Crystal & Space group & System & Theory & d$_{min}$(Ir–As), q = +2 [Å] & off-center displacement of Ir (charge state +2) [Å] & d$_{min}$(Ir–As), q = +1 [Å] & off-center displacement of Ir (charge state +1) [Å] & d$_{min}$(Ir–As), q = 0 [Å] & off-center displacement of Ir (charge state 0) [Å] \\
\hline
Ga$_7$AlAs$_8$ & F$\bar{4}$3m & iridium substituting for gallium (IrGa), ordered-alloy cell, site 4a, As coordination number 4, mean interatomic distance to these As atoms 2.46 Å & r2SCAN meta-GGA & 2.38 & 0.05 & 2.39 & 0.01 & 2.38 & 0.14 \\